First-principles data

Calculations on tetragonal Nb2BaAg2O7 (I4/mmm, #139) with MACE-MPA-0 (machine-learned potential) yield a formation energy per atom of -2.17 eV atom⁻¹.

With MACE-MPA-0 (machine-learned potential), we obtain for CoRh2Pd2 (I4/mmm) an arithmetic mean of the Voigt and Reuss shear moduli of 87.68 GPa, a Hill Young's modulus E_H of 229.8 GPa, an elastic stiffness constant C11 of 354.8 GPa, an elastic stiffness constant C12 of 93.33 GPa, an elastic stiffness constant C13 of 164.1 GPa and an elastic stiffness constant C33 of 267.7 GPa.

With SevenNet-0+D3(BJ) (machine-learned potential), we obtain for rhombohedral Sc2CF2 (R-3m, #166) (+1.5% shear strain between [11-20] and [0001]) an E_strain of 0.462 meV/atom and a shear stress τ of 0.755 GPa.

Calculations on orthorhombic AuCu5Co4Hf6 (Amm2, #38) (-0.8% uniaxial strain along [001]) with CHGNet 0.3.0 (machine-learned potential) yield an E_strain of 0.217 meV/atom and a tension-positive uniaxial stress of -0.499 GPa.

With DFT-r2SCAN, we obtain for orthorhombic Lu2SSe2 (Immm, #71) a formation energy per atom of -2.15 eV atom⁻¹.

Calculations on monoclinic ScC2 (C2/c, #15) with DFT-PBEsol yield a formation energy per atom of -0.16 eV atom⁻¹.

Calculations on trigonal RuBaGeO6 (P312, #149) with TASK yield a net spin moment of 0.22 μB per atom.

Calculations on orthorhombic SnVW2S8 (Imm2, #44) (-2.25% biaxial strain in the (010) plane, other dimensions held) with HSE06+D3(BJ) yield an E_strain of 14.19 meV/atom and a half-trace of the in-plane stress tensor (compression negative) of -5.885 GPa.

Calculations on tetragonal BeHg2Te3 (I4/mmm, #139) with DFT-PBEsol yield an atomic volume of 24.6 Å3/atom.

Calculations on Sn2SiSe3S (Cc) with TASK yield a calculated E_gap of 2.04 eV.

With DFT-PBEsol, we obtain for tetragonal TiZnN2 (I41/amd, #141) a reflectance R at λ = 589 nm of 48.37 %, an index of refraction n for 589 nm light of 4.322, an absorption index k at 589 nm of 2.272, an index of refraction n for 193 nm light of 2.185, an absorption index k at 193 nm of 2.243 and a wavenumber of the lowest-lying optical phonon at the Brillouin zone centre (negative if imaginary) of -161.7 1/cm.

With DFT-r2SCAN, we obtain for GdAgS2 (R-3m) a net spin moment of 1.75 μB per atom.

With DFT-PBEsol, we obtain for orthorhombic PdTa3 (Cmcm, #63) a Debye temperature Θ_D from the average sound velocity of 270.6 K.

With DFT-r2SCAN, we obtain for rhombohedral ZrTi5CrN7 (R3m, #160) an atomic volume of 9.8 Å3/atom.

Calculations on monoclinic Zr2Cu4Te5S (Cm, #8) with DFT-HSE06 yield a shortest S–neighbor distance in the first coordination shell of 2.293 Å and a d_max from S to its first coordination shell of 2.538 Å.

Calculations on orthorhombic SnCdAg2Se4 (Aem2, #39) with PET-OMat-S (machine-learned potential) yield an atomic volume of 29.4 Å3/atom.

Calculations on VAu (P4/mmm) (+1.5% uniaxial strain along [001]) with PBEsol+DMFT yield a maximum long-time d-shell magnetic moment in the paramagnetic phase of 1.034 μB, a maximum short-time (τ = 0) d-shell moment of 2.236 μB and a quasiparticle mass enhancement of 1.957.

With DFT-PBEsol, we obtain for orthorhombic Co2Nb2GeSi (Pmc21, #26) (at 16 GPa) a mean density of states in a window of roughly ±0.4 eV centred on E_F of 0.517 states/eV per atom.

With rVV10, we obtain for C8H5IN2O6 (P-1) a theoretical density of 2.231 g/cc, an average distance from each atom to its closest neighbor of 1.257 Å, a cell parameter a of 4.836 Å, a lattice constant b of 9.442 Å, a cell parameter along the c axis of 12.20 Å and an average distance from the I site to its first coordination shell of 2.108 Å.

With vdW-DF-cx, we obtain for Hf4AgIn3 (I4/mmm) (+3% biaxial strain in the (100) plane) a mean density of states in a window of roughly ±0.2 eV centred on E_F of 0.799 states/eV per atom.

Calculations on monoclinic C20H8S2 (P21/c, #14) (at 6 GPa) with HSE06+D3 yield a calculated E_gap of 2.54 eV.

Calculations on monoclinic Cu3CoMg2O6 (Pm, #6) (spins up-up-down) with DFT (LDA) yield a net spin moment of 0.01 μB per atom.

Calculations on tetragonal Ni2PdRhGe2 (P4mm, #99) (+0.75% uniaxial strain along [100]) with DFT-r2SCAN yield an atomic volume of 13.2 Å3/atom.

With AM05, we obtain for cubic BiAgSrBa (F-43m, #216) a wavenumber of the lowest-lying optical phonon at the Brillouin zone centre (negative if imaginary) of 59.23 1/cm.

With DFT-PBEsol, we obtain for hexagonal CuTlSe (P63/mmc, #194) (remark: doubtful) an isotropic aggregate V_S of 1.516 km/s and a Debye temperature Θ_D from the average sound velocity of 178.8 K.

Calculations on tetragonal AlCuAg2 (P4/mmm, #123) with DFT-PBEsol yield a formation energy per atom of -0.07 eV atom⁻¹.

With PET-OMAD-S (machine-learned potential), we obtain for monoclinic Ga3Al5P6Sb2 (Cm, #8) a formation energy per atom of -0.35 eV atom⁻¹.

With DFT-HSE06, we obtain for hexagonal CuCN (P6mm, #183) a conduction-band effective mass of 0.45 m_e.

With DFT-HSE06, we obtain for monoclinic Hg3Mg2CaO6 (C2/m, #12) (remark: doubtful: it includes the strain energy of another functional's geometry) a formation energy per atom of -1.59 eV atom⁻¹.

With DFT-r2SCAN, we obtain for trigonal HfCaN2O8 (P-3, #147) a compression modulus of 69 GPa.

With MACE-MPA-0+D3(BJ) (machine-learned potential), we obtain for monoclinic Zr2SOH2Br2 (Pm, #6) a formation energy per atom of -1.60 eV atom⁻¹.

Calculations on NbOBr2 (C2) with rev-vdW-DF2 yield a formation energy per atom of -1.84 eV atom⁻¹.